Calculated properties

[ωB97X-D3(BJ)] gaseous SiClBrI2⁻, doublet, anion of: bromochlorodiiodosilane: bond angle ∠(I–Si–I) = 147 °